r2SCAN+rVV10 predicts that the lead cerium chloride PbCeCl$_6$ (P-31c) has a density ρ of 3.87 g/cm3, an E$_{hull}$ (compound itself excluded from the hull) of 43 meV/atom and a cohesive energy per atom of 3.86 eV atom⁻¹.
r2SCAN+rVV10 gives F$_2$S$_9$Zr$_5$ (Cm) a density ρ of 3.78 g/cm3, an E$_{hull}$ (compound itself excluded from the hull) of 50 meV/atom and a cohesive energy per atom of 5.81 eV atom⁻¹.
r2SCAN gives the Zr-Ta-Re-Os compound ZrTa$_2$ReOs$_2$ (P4/mmm) a density ρ of 17.09 g/cm3, an E$_{hull}$ (compound itself excluded from the hull) of 28 meV/atom, a cohesive energy per atom of 8.05 eV atom⁻¹ and a total density of states (TDOS) at E$_F$ of 0.47 per eV per atom.
r2SCAN+rVV10 gives CdI2-type iron dibromide (P-3m1) a density ρ of 4.79 g/cm3, an E$_{hull}$ (compound itself excluded from the hull) of -98 meV/atom and a cohesive energy per atom of 3.33 eV atom⁻¹. Measurements on it find a density of 4.64 g/cm³ (298 K) and a cohesive energy of 3.09 eV per atom (heats of formation).